Q: What does PBEsol give for Fe2Pt3Pd7 in C2/m?
A: The unit-cell edge length a is 9.442 Å, the lattice parameter b is 5.448 Å, the c lattice constant is 6.663 Å, the mass density is 13.97 g/cm3, the nearest-neighbor distance averaged over all atoms is 2.684 Å and the conventional unit-cell parameter β is 90.04 °.

Task: estimate the PBEsol+DMFT result for Cs2LiCrF6 in P-3m1, no. 164.
Answer: largest paramagnetic-state d-shell local moment at long times 2.925 μB and maximum short-time (τ = 0) d-shell moment 3.010 μB

Task: estimate the MACE-MPA-0 (machine-learned potential) result for WPd6Au2 in C2/m, no. 12.
Answer: E_form -0.03 eV/atom

Q: What does PBEsol give for SnSi6C3Ge4 in Cm, no. 8 (uniaxial strain ∥ [100]: -0.75%)?
A: The volume is 16.2 Å³/atom.